Simulation summary

formula & space group & functional & density of states within about 0.4 eV of the Fermi level [states/eV per atom] & energy relative to the I-4m2 order [meV/atom] \\
\hline
ZnAgCaSi2 & C2, monoclinic & PBEsol & 0.212 & -0.517 \\